DFT results

## hydroxylated monoclinic HfO2(001), with 7.6 bridging OH per nm², then modified (OH replaced by Cl: 1.9 per nm²), recoil ejection of HfCl from the surface, kick along the outward normal to the group HfCl as a whole, which has 5 Hf-O bonds to the surface and whose Hf lies 2.25 Å below the highest atom, 1.06 nm² cell at 0 K, one trajectory after a recoil of 20.37 eV, the departing fragment being the kicked atoms with any ligands that hung on them, less any that have broken away
r2SCAN molecular dynamics results
remark: may be off, as the trajectory didn't conserve energy well
sphere-projected magnetic moment of the leaving fragment at 301.93 fs: 0.00 μB